Calculated properties

Crystal	Space group	Method	Distance to the next valence band [eV]
WMo3Te2Se6	P-6m2	r²SCAN+rVV10	1.09
ZnIn2S4	R3m, No. 160	r²SCAN+rVV10	0.00
NaPaAs2	R-3m	r²SCAN+rVV10	0.28
C20H30N8O8	P-1, No. 2	r²SCAN+rVV10	0.38